According to ωB97M-V//ωB97X-D3(BJ), electron-impact ion-pair formation from gas-phase SnCl(NH2)3 yielding SnCl(NH2)2⁺ and NH2⁻ (remark: not checked against measurements) has a thermodynamic threshold (T = 0 K) of 9.70 eV.
At the HSE06 + transition-state theory with a kT/h prefactor level, oxygen vacancy (V_O) close to the interface between amorphous HfO2 and amorphous InGaZnO4 (1.0 Å into the amorphous InGaZnO4 from interface 1, total charge +2, reaction: H in the O vacancy + H on a nearby anion → the vacancy + H2) (remark: one path at one site in one model; not checked against measurements) shows a log10 of the zero-point-energy-corrected forward reaction frequency in Hz (s⁻¹) at 125 °C of -13.1, a log10 of the zero-point-energy-corrected forward reaction frequency in Hz (s⁻¹) at 400 °C of -2.2, a log10(k_rev/s⁻¹) with zero-point energy correction at 125 °C of 5.9 and a log10(k_rev/s⁻¹) with zero-point energy correction at 400 °C of 9.0.